An O atom (bonded to 1 In and 2 Zn; 3.90 Å from the defect) at interstitial H (charge -1; as H on metal; nearest metals Zn at 1.6 Å, In at 2.5 Å, Zn at 2.7 Å, Zn at 3.0 Å and In at 3.1 Å) in low-density amorphous InGaZnO4 (4.75 g/cm³) was studied in LAK on r2SCAN geometries (remark: such values missed their lab check; a learned potential made the glass; usually not the lowest form at this charge; includes a lasting rearrangement of the glass), where its ¹⁷O QCC (C_Q) equals 5.15 MHz.
atomic Si adsorbed on Al/Sc-terminated Al3Sc(111) was studied in rev-vdW-DF2 (remark: this method missed its lab check), where its reaction energy of formation from gaseous SiH4 and gaseous H2 equals -0.38 eV.
Within ωB97M-V/SMD//B3LYP-D4 with 12 explicit outer waters and a learned potential's vibrations, the aqueous conversion of [Cu(H3SiO4)2(H2O)3] (square pyramidal, doublet, ligand bound by 2 O, protonated at O ×6) to [Cu(H3SiO4)2(H2O)2] (square planar, doublet, ligand bound by 2 O, protonated at O ×6) (balanced by liquid water; ligand, in any protonation state: silicate) (remark: not checked against measurements; unsure by about 10 kJ/mol) is found to have a Gibbs energy change under standard-state conditions at 25 °C of 20.0 kJ mol⁻¹.
Within PBE0-D3(BJ)//ωB97X-D3(BJ), the gas-phase dissociative ionization e⁻ + Me2NNH2 → (CH3)2NNH + H⁺ + 2 e⁻ (parent molecule: 1,1-dimethylhydrazine) is found to have a reaction threshold energy from thermochemistry at 0 K of 16.85 eV.
Within harmonic transition-state theory on r2SCAN+rVV10//rev-vdW-DF2, the reaction RuO(cod)* → RuO* + cod* on Ru(0001) (cod: 1,5-cyclooctadiene) (remark: the same calculation in rev-vdW-DF2 missed its lab check on barriers; the saddle has no imaginary mode on a rigid slab; DFT didn't follow the whole path) is found to have a log10(k_f/s⁻¹) at 200 °C of -2.2, a log10(k_f/s⁻¹) at 300 °C of 0.2, a log10(k_f/s⁻¹) at 400 °C of 1.9 and a log10 of the backward rate constant in site⁻¹ s⁻¹ at 300 °C and unit coverages of 0.7.
the gas-phase reaction GaBr3(NCMe) → GaBr3 + MeCN (NCMe: acetonitrile) was studied in ωB97M-V//PBE0-D3(BJ) (remark: this method missed its lab check), where its bond dissociation enthalpy (BDE) at 298 K equals 76.4 kJ mol⁻¹, its ΔG_r at 298 K and 1 bar equals 35 kJ mol⁻¹, its ΔG_r at 500 K and 1 bar equals 4 kJ mol⁻¹ and its ΔG_r at 700 K and 1 bar equals -26 kJ mol⁻¹.
Within HSE06 on r2SCAN+rVV10 geometries, NaCl-type Al0.75Sc0.25N with In substituting 16.7% of the cations (stress-free, one quasi-random Al28Sc12In8N48 cell) (remark: this method missed its lab check) is found to have a calculated electronic band gap (counting any defect levels) of 3.2 eV.
Within transition-state theory on PBE0-D3(BJ), the gas-phase reaction InH2(OEt) → InH + EtOH (remark: not checked against measurements) is found to have a base-10 logarithm of the high-pressure limiting rate constant (in s⁻¹) at 200 °C of -5.8, a base-10 logarithm of the high-pressure limiting rate constant (in s⁻¹) at 300 °C of -2.5 and a base-10 logarithm of the high-pressure limiting rate constant (in s⁻¹) at 400 °C of -0.2.
pristine monolayer hexagonal BN (h-BN), free-standing, with a single cobalt atom on it (where it lands) was studied in r2SCAN+rVV10, where its atoms-in-molecules (AIM) charge on Co equals 0.12 e, its Hirshfeld magnetic moment of Co equals 2.78 μB, its net spin moment equals 3 μB, its d_min(Co–B) equals 2.34 Å and its d_min(Co–N) equals 2.35 Å.
cuprostibite (Cu2Sb) ((100) top surface, current along [010], single crystal with fully diffuse surfaces) was studied in r2SCAN + a Boltzmann size-effect model (remark: not checked against measurements; its bulk resistivity comes from a calculation that missed its lab check), where its ρ_film (5 nm, 295 K) equals 19.9 uOhm cm, its ρ_film (10 nm, 295 K) equals 14.4 uOhm cm and its ρ_film (20 nm, 295 K) equals 11.4 uOhm cm.
Within rev-vdW-DF2, surface decomposition of SiClF* to SiCl* + F* on the Si termination of TaSi2(10-12) (remark: the surface itself rearranges) is found to have a F-Si separation at the saddle point for the dissociating bond of 2.20 Å, a transition-state imaginary-mode wavenumber with immobile slab atoms, sign dropped of 148 cm-1, a Bader charge on the adsorbate in the transition state (net) of -0.75 e and an E_ZPE(TS) − E_ZPE(IS) of -0.03 eV.
Within PBE0-D3(BJ)//ωB97X-D3(BJ), dissociative ionization of gaseous RuF(OH) to RuF⁺ + OH + 2e⁻ by electron impact (remark: not checked against measurements) is found to have a reaction threshold energy from thermochemistry at 0 K of 12.28 eV.
a single interstitial Na atom in a-Y2Si2O7 (Fermi level at mid-gap) was studied in DD-PBE0 on r2SCAN geometries (remark: not checked against measurements; a learned potential made the glass), where its charge state with the lowest formation energy equals 1 e.
Cl at the 52.2° Σ75 (3 -4 0)/(2 -11 10) asymmetric GB in bcc Mo (lowest arrangement found, 5.37 solute atoms per nm²) was studied in DFT-PBEsol (remark: not checked against measurements; the solute changed the boundary's structure; a lower structure may exist), where its Ē_seg per solute atom from the most stable bulk Mo site, negative if bound equals -3.17 eV.
Within r2SCAN+rVV10, Rh_2 cluster on uncovered β-Mo2N(001) (lowest form found, unreacted with the surface) (remark: this method missed its lab check; rests on an intact structure that is metastable against reacting with the surface; the slab's magnetism may be an artefact) is found to have a per-atom dissociation energy of the supported cluster into isolated adatoms of -0.30 eV, an energy required to detach a single atom from the cluster onto the bare surface as an isolated adatom of -0.59 eV, an E_f/atom, referenced to the bulk metal of 0.94 eV and an energy released per atom on forming the adsorbed cluster from free gas-phase atoms (positive if exothermic) of 4.85 eV.
NaCl-type Al0.67Sc0.33N with Ga substituting 16.7% of the cations (stress-free, one quasi-random Al24Sc16Ga8N48 cell) was studied in DFT-PBEsol (remark: the same calculation in r2SCAN+rVV10 missed its lab check), where its energy referenced to the wurtzite polymorph equals 111.8 meV per formula unit.
the aqueous cleavage of the Si-O bond of Si(OH)3-OB(OH)3⁻ (a cluster model of borosilicate glass) by F⁻ (3 further explicit waters, etchant at 1 mol/L, associative path) was studied in ωB97M-V/SMD//B3LYP-D4 (remark: this method missed its lab check; the change with temperature is unreliable; continuum solvation is poor at so high a charge), where its activation free energy at 80 °C (largest rise from the reactants or any earlier minimum) equals 94.3 kJ mol⁻¹ and its base-10 logarithm of the per-bond Eyring rate in s⁻¹ at 80 °C and an etchant concentration of 1 mol L⁻¹ equals -1.1.
the aqueous cleavage of the Si-F bond of Si(OSiH3)3-F (a cluster model of fluorinated SiO2) by water (helped by HF) (3 further explicit waters, etchant at 1 mol/L, an alternative to the lowest path found, associative path) was studied in DLPNO-CCSD(T)/CBS//B3LYP-D4 plus ωB97M-V/SMD solvation (remark: this method missed its lab check), where its activation free energy at 25 °C (largest rise from the reactants or any earlier minimum) equals 103.1 kJ mol⁻¹.
the gas-phase reaction Mg(acac)2(PH3) → Mg(acac)2 + PH3 (acac: acetylacetonato) was studied in PBE0-D3(BJ) (remark: a ligand is only loosely held), where its Mg-P bond distance to the departing ligand in the reactant complex equals 3.264 Å, its Wiberg-Mayer bond order to the leaving group (total) equals 0.05, its atoms-in-molecules (AIM) charge on the leaving ligand in the reactant equals 0.02 e and its D_e (frozen fragment geometries) equals 20 kJ mol⁻¹.
the first intermediate in the aqueous cleavage of the Si-N bond of Si(OH)3-N(SiH3)2 (a cluster model of silicon nitride) by HO2⁻ (keeping its O-O bond) (3 further explicit waters, etchant at 1 mol/L, associative path; at this point: adduct) was studied in B3LYP-D4/C-PCM, where its Si–N(leaving group) distance equals 1.763 Å.
cleavage of the SnF4–H2O bond in gas-phase SnF4(OH2) was studied in B2GP-PLYP-D3(BJ)//ωB97X-D3(BJ) (remark: not checked against measurements), where its energy required to break the bond at T = 0 K equals 0.69 eV.
The reaction SiH2Cl2(g) → SiHCl2* + H* (dissociative adsorption; SiHCl2 goes to the C atom and H to the Si atom) at an atom of a step's edge and a top atom bonded to it (bare Si and bare C) on otherwise H-covered 4H-SiC(000-1) with bilayer steps (2.62 nm² cell) was studied in HSE06-D3(BJ)//r2SCAN+rVV10 (remark: not checked against measurements), where its adsorption energy before reaction (negative if bound) equals -0.61 eV and its product energy referenced to the separated reactants equals -3.56 eV.
An ordered monolayer of the carboxylic acid C3H6O2 (R-COOH → RCOO* + ½ H2, R = ethyl) on clean copper (100) surface (3.94 molecules per nm², 1 per cell) was studied in rev-vdW-DF2 (remark: this kind of calculation missed its lab check), where its monolayer height, measured from the uncoated surface's highest atom to the molecules' highest atom with H omitted equals 3.7 Å.
The reaction MoCl5 → MoCl4* + Cl* at a full inhibitor layer of 3-hexyne (bound by hexyne → C6H9* + ½ H2; 3.0 per nm²) on pristine Pt(111) (1.67 nm² cell) was studied in r2SCAN+rVV10 (remark: not checked against measurements; a surface atom is drawn up, over an unknown barrier), where its reaction energy from the separated reactants to the adsorbed products equals 0.39 eV.